Computed values

Task: estimate the r2SCAN+SOC result for CuAu<sub>2</sub>InO<sub>6</sub> [C2/c, monoclinic].
Answer: r2SCAN gap with the coupling 0.72 eV